DFT results

r2SCAN+rVV10 on rescaled PBEsol geometries gives the close-packed steps (A and B in turn) on the (0001) surface of Co (space group P63/mmc) (unreconstructed, one layer high) (remark: this method missed its lab check) a step formation energy per length (extrapolated to an isolated step from terraces 4.3 to 10.6 Å wide) of 195.5 meV/Å. rev-vdW-DF2 gives the band of the Hf-N stretch of N bonded to two C and Hf (mixed with the rock of CH3 bonded to N; 2 modes per cell) at the reacting site after the step N-H* + Hf(NMe2)4 → N-Hf(NMe2)3* + HNMe2 on β-Si<sub>3</sub>N<sub>4</sub>(10-10) functionalized with NH<sub>2</sub> at 4.5/nm² and NH at 4.5/nm² (A<sub>cell</sub> = 1.3 nm²) (remark: not checked against measurements; the product may have lower forms; less sure, as it couples to atoms that were held) an infrared intensity (per cell, field normal to the surface) of 9.9 km/mol. r2SCAN+rVV10 gives a shorted capacitor of wurtzite Zn0.67Mg0.33O (0001) between Ta(110) electrodes (8 cation planes thick, ordered alloy with zigzag chains of the rarer cation, bcc Ta strained to fit the film, single domain, at the interface that the polarization points away from) (remark: not checked against measurements; an interface reacted) a distance from the film's outermost cations to the electrode's first plane of 2.41 Å, a buckling of the electrode's first plane of 0.31 Å, a Bader charge of the nearer half of the electrode of 9.20 e/nm², a mean Bader charge of the film's outermost O of -1.37 e and a greatest height of the film's O beyond its outermost cations of 2.68 Å. HSE06 on r2SCAN geometries gives an O atom (bonded to 2 In and 2 Ga; 3.43 Å from the defect) at an O vacancy with one H 3.2 Å away (charge -1; as H on metal; the missing O was bonded to 4 In; the metals nearest to the vacant site are In at 1.8 Å, In at 1.8 Å, In at 2.4 Å, In at 3.8 Å and In at 3.8 Å) in amorphous In-Ga oxide (In:Ga = 3:1) (remark: such values missed their lab check; a learned potential made the glass; metals trap two of the electrons, and in HSE06 such forms are almost never as stable as charge +1) a quadrupole coupling C_Q of ¹⁷O of -2.63 MHz. r2SCAN with half a core hole gives an O atom (neighbours Ga at 1.81 Å (which has 4 O), Zn at 2.03 Å (4 O), In at 2.07 Å (5 O)) in amorphous indium gallium zinc oxide with an atomic ratio of In:Ga:Zn = 2:1:3 (quenched structure 7, no defects, broadening of 1 eV, energy axis shifted so the ZnO peak matches experiment) (remark: not checked against measurements; a learned potential made the glass) a peak cross-section of the O K-edge absorption (1st of 2 peaks) of 1.09 Mb and a peak cross-section of the O K-edge absorption (2nd of 2 peaks) of 0.95 Mb. r2SCAN molecular dynamics predicts that one impact of a neutral 50 eV Ar atom on bare (110) face of W (incidence angle 55° from the surface normal, impact parameters 1.28 and 1.59 Å to two top-layer W atoms, slab at 0 K, depth measured from the topmost host atom, positive inward) (remark: one trajectory, not a mean) has a gain in potential energy (at 0.8 fs) of -0.03 eV, a gain in potential energy (at 5 fs) of -0.03 eV, a gain in potential energy (at 9.2 fs) of -0.01 eV, a gain in potential energy (at 13.4 fs) of 0.09 eV, a gain in potential energy (at 17.6 fs) of 0.40 eV and a gain in potential energy (at 21.8 fs) of 0.98 eV. r2SCAN with a full core hole gives an O atom (neighbours Ga at 1.90 Å (which has 4 O), Zn at 1.97 Å (4 O), Zn at 2.03 Å (3 O), In at 2.17 Å (5 O); 2.61 Å from the defect) at an O vacancy (charge 0; the missing O was bonded to 1 Ga and 3 Zn; nearest metals Ga at 1.6 Å, Zn at 1.7 Å, Zn at 1.8 Å, Zn at 2.7 Å and Zn at 3.0 Å) in amorphous indium gallium zinc oxide with an atomic ratio of In:Ga:Zn = 1:3:6 (remark: such values missed their lab check; a learned potential made the glass) a shift of the onset of the O K-edge absorption (relative to the same atom without the defect) of -0.11 eV and a shift of the centroid of the O K-edge absorption (relative to the same atom without the defect) of -0.03 eV. r2SCAN+rVV10//rev-vdW-DF2 predicts that the decomposition of adsorbed SiHI<sub>3</sub> to adsorbed SiI<sub>3</sub> and adsorbed H on silicon-terminated HfSi(210) (indexed with b < c < a) (remark: the same calculation in rev-vdW-DF2 missed its lab check; it probably has a faster way to split; only an estimate, as no saddle converged; further bonds break past the saddle) has an energy of the transition state relative to the gas-phase reactant of -1.51 eV.